First-principles data

Within r2SCAN meta-GGA, CaRh2Ge (P6_3/mmc) is found to have a bare plasma frequency ωpl of 3.36 eV, a Fermi velocity vF (rms) of 3.82 ×10⁵ m/s, a product of electrical resistivity ρ and carrier mean free path λ of 18.4 ×10⁻¹⁶ Ω m², a ħω_p,min of 2.26 eV, a largest principal plasma frequency of 4.87 eV and a product of resistivity and electron mean free path along the most favourable axis of 10.0 ×10⁻¹⁶ Ω m².

La2IrAgAl (P2_1/m) was studied in r2SCAN meta-GGA, where its N(EF) with SOC equals 0.71 per eV per atom.

Within r2SCAN+U+rVV10 shifted to the HSE06 gap, Cs2VI2Cl4 (Immm) is found to have a theoretical absorption onset relative to the band gap of 0.21 eV, a direct absorption edge (α = 10 μm⁻¹) of 1.81 eV, a 589 nm absorption coefficient due to k-conserving transitions of 13 per μm and an ideal solar conversion efficiency of a 0.5 micron thick PV cell without phonon-assisted absorption of 26.7 %.

MgPd2Sb (P63/mmc) was studied in r2SCAN meta-GGA, where its imaginary part of the interband dielectric function at 0.5 eV equals 17, its imaginary part of the interband dielectric function at 0.75 eV equals 13, its imaginary part of the interband dielectric function at 1 eV equals 13, its imaginary part of the interband dielectric function at 1.25 eV equals 14, its imaginary part of the interband dielectric function at 1.5 eV equals 14 and its imaginary part of the interband dielectric function at 2 eV equals 17.

CaCu3Ga2Ta2O12 (Pn-3) was studied in r2SCAN+U, where its theoretical direct band gap equals 2.28 eV and its bandgap calculated with spin–orbit coupling (SOC) equals 2.28 eV.

Within r2SCAN+rVV10, KLaS2 (P6_3/mmc) is found to have an effective mass of electrons of 0.75 mₑ.

Within r2SCAN meta-GGA, Mg2Al7 (P-31m) is found to have a nearest-neighbour Al–Al distance of 2.81 Å, a shortest Mg–Al distance of 2.90 Å and a nearest-neighbour Mg–Mg distance of 2.90 Å.

Within r2SCAN meta-GGA, Zr3PbO (Cmcm) is found to have a ρλ along the worst axis of 27.7 ×10⁻¹⁶ Ω m².